ScVTe10 [Amm2], sheet, 1 layer
functional: PBE+D3(BJ)
net magnetization: 0.06 Bohr magnetons per atom

BaCdSbF [P4/nmm], (100) surface, 6.8 Å film
functional: HSE06@PBE
theoretical smallest direct gap: 0.965 eV